DFT results

## bare TiN(100), reaction HexSH → SH* + C6H13* (HexSH = hexanethiol), 1.16 nm² cell
r²SCAN+rVV10 results
remark: crowded by its periodic images
QTAIM charge of the reacting Ti atom at the transition state: 1.90 e
QTAIM charge of the reacting C atom at the transition state: -0.04 e
QTAIM charge of the reacting S atom at the transition state: -0.43 e